Within GGA-PBEsol, rhombohedral Mg2ScN in R-3m (on the lattice of Mg2InN) is found to have a single-crystal elastic constant C44 of 20.12 GPa, a Poisson's ratio (Voigt–Reuss–Hill average) of 0.319, a polycrystalline longitudinal sound velocity of 6.409 km s⁻¹, a speed of sound (shear waves, polycrystal) of 3.304 km s⁻¹ and a Debye temperature from elastic wave velocities of 429.9 K.

hexagonal ZrScZn4 in P6_3mc (on the lattice of ScAgZn4) was studied in PET-OMAD-S (machine-learned potential), where its single-crystal elastic constant C44 equals 52.46 GPa, its Poisson's ratio (Voigt–Reuss–Hill average) equals 0.294, its polycrystalline longitudinal sound velocity equals 5.096 km s⁻¹, its speed of sound (shear waves, polycrystal) equals 2.754 km s⁻¹ and its Debye temperature from elastic wave velocities equals 367.6 K.

Within MACE-MPA-0 (machine-learned potential), hexagonal MgHf5 in P-62m is found to have a single-crystal elastic constant C44 of 51.95 GPa, a Poisson's ratio (Voigt–Reuss–Hill average) of 0.292, a polycrystalline longitudinal sound velocity of 3.875 km s⁻¹, a speed of sound (shear waves, polycrystal) of 2.099 km s⁻¹ and a Debye temperature from elastic wave velocities of 248.4 K.

tetragonal In3P2As in I4/mmm was studied in PET-OMat-S (machine-learned potential), where its single-crystal elastic constant C44 equals 17.22 GPa, its Poisson's ratio (Voigt–Reuss–Hill average) equals 0.301, its polycrystalline longitudinal sound velocity equals 4.021 km s⁻¹, its speed of sound (shear waves, polycrystal) equals 2.144 km s⁻¹ and its Debye temperature from elastic wave velocities equals 254.4 K.

hexagonal SiGe in P6_3mc was studied in GFN1-xTB (tight binding), where its single-crystal elastic constant C44 equals 33.19 GPa, its Poisson's ratio (Voigt–Reuss–Hill average) equals 0.282, its Vickers hardness predicted by an empirical model equals 5.874 GPa, its polycrystalline longitudinal sound velocity equals 5.954 km s⁻¹, its speed of sound (shear waves, polycrystal) equals 3.281 km s⁻¹ and its Debye temperature from elastic wave velocities equals 382.0 K.

Within SevenNet-0 (machine-learned potential), rhombohedral TlBiSTe in R3m (on the lattice of KBiSTe) is found to have a single-crystal elastic constant C44 of 10.58 GPa, a Poisson's ratio (Voigt–Reuss–Hill average) of 0.314, a polycrystalline longitudinal sound velocity of 2.272 km s⁻¹, a speed of sound (shear waves, polycrystal) of 1.183 km s⁻¹ and a Debye temperature from elastic wave velocities of 123.0 K.

Within PET-OMat-S (machine-learned potential), tetragonal Ti2Fe2Rh2SiAl in P-4m2 (on the lattice of Ti2Fe2Rh2GaAl) is found to have a single-crystal elastic constant C44 of 99.36 GPa, a Poisson's ratio (Voigt–Reuss–Hill average) of 0.303, a polycrystalline longitudinal sound velocity of 6.489 km s⁻¹, a speed of sound (shear waves, polycrystal) of 3.451 km s⁻¹ and a Debye temperature from elastic wave velocities of 484.6 K.

rhombohedral Mo2Co3 in R-3m was studied in EAM (force field), where its single-crystal elastic constant C44 equals 43.30 GPa, its Poisson's ratio (Voigt–Reuss–Hill average) equals 0.354, its polycrystalline longitudinal sound velocity equals 4.986 km s⁻¹, its speed of sound (shear waves, polycrystal) equals 2.372 km s⁻¹ and its Debye temperature from elastic wave velocities equals 335.3 K.

tetragonal ZnIn2GeAs4 in I-42m (on the lattice of ZnIn2SnAs4) was studied in GGA-PBEsol, where its single-crystal elastic constant C44 equals 38.59 GPa, its Poisson's ratio (Voigt–Reuss–Hill average) equals 0.239, its polycrystalline longitudinal sound velocity equals 4.086 km s⁻¹, its speed of sound (shear waves, polycrystal) equals 2.393 km s⁻¹ and its Debye temperature from elastic wave velocities equals 264.4 K.

Within PET-OMat-S (machine-learned potential), CaPb4Te5 in I4/m is found to have a single-crystal elastic constant C44 of 11.06 GPa, a Poisson's ratio (Voigt–Reuss–Hill average) of 0.286, a polycrystalline longitudinal sound velocity of 3.018 km s⁻¹, a speed of sound (shear waves, polycrystal) of 1.651 km s⁻¹ and a Debye temperature from elastic wave velocities of 167.5 K.

Within PET-OMAD-S+D3(BJ) (machine-learned potential), rhombohedral Na3YCl6 in R-3 is found to have a single-crystal elastic constant C44 of 13.10 GPa, a Poisson's ratio (Voigt–Reuss–Hill average) of 0.331, a polycrystalline longitudinal sound velocity of 3.863 km s⁻¹, a speed of sound (shear waves, polycrystal) of 1.942 km s⁻¹ and a Debye temperature from elastic wave velocities of 221.5 K.

rhombohedral Al7P6Sb in R3m was studied in PET-OMat-S (machine-learned potential), where its single-crystal elastic constant C44 equals 38.51 GPa, its Poisson's ratio (Voigt–Reuss–Hill average) equals 0.263, its Vickers hardness predicted by an empirical model equals 6.385 GPa, its polycrystalline longitudinal sound velocity equals 7.000 km s⁻¹, its speed of sound (shear waves, polycrystal) equals 3.973 km s⁻¹ and its Debye temperature from elastic wave velocities equals 469.5 K.

Ba3Mg3In2Ga in P-62m was studied in GGA-PBEsol, where its single-crystal elastic constant C44 equals 21.49 GPa, its Poisson's ratio (Voigt–Reuss–Hill average) equals 0.278, its polycrystalline longitudinal sound velocity equals 3.225 km s⁻¹, its speed of sound (shear waves, polycrystal) equals 1.787 km s⁻¹ and its Debye temperature from elastic wave velocities equals 188.5 K.

Within PET-OMAD-S (machine-learned potential), Pb2Sn2SSe3 in P4mm is found to have a single-crystal elastic constant C44 of 7.81 GPa, a Poisson's ratio (Voigt–Reuss–Hill average) of 0.309, a polycrystalline longitudinal sound velocity of 3.232 km s⁻¹, a speed of sound (shear waves, polycrystal) of 1.700 km s⁻¹ and a Debye temperature from elastic wave velocities of 189.3 K.

hexagonal Pd2Ge3 in P6_3/mmc was studied in PET-OMAD-S (machine-learned potential), where its single-crystal elastic constant C44 equals 31.67 GPa, its Poisson's ratio (Voigt–Reuss–Hill average) equals 0.421, its polycrystalline longitudinal sound velocity equals 4.155 km s⁻¹, its speed of sound (shear waves, polycrystal) equals 1.536 km s⁻¹ and its Debye temperature from elastic wave velocities equals 201.1 K.

TiPtNiCd in I-4m2 was studied in SevenNet-0 (machine-learned potential) (remark: doubtful: it relaxed to a cell whose proportions differ from the given one's by over 8%), where its single-crystal elastic constant C44 equals 39.60 GPa, its Poisson's ratio (Voigt–Reuss–Hill average) equals 0.437, its polycrystalline longitudinal sound velocity equals 3.914 km s⁻¹, its speed of sound (shear waves, polycrystal) equals 1.306 km s⁻¹ and its Debye temperature from elastic wave velocities equals 177.1 K.